With r2SCAN-L, we obtain for a Nᵢ[0] center in NbPt₁₂Zn₃ in No. 123 (32-atom supercell, referenced to the pure elements) (remark: doubtful: it includes the strain energy of another functional's geometry) a defect formation energy of 2.6 eV.

With HLE17, we obtain for BaSrY₂O₅ in No. 8 a mean electron mass of 0.82 electron masses.

Calculations on a sheet of WReSe₄ in No. 59 (3-layer) with mTASK yield a calculated band gap of 0.0 eV.

With RS-DDH, we obtain for silver tetracyanoborate in No. 215 a calculated widest gap near the Fermi level of 8.111 eV and a calculated gap between filled and empty levels of 8.111 eV.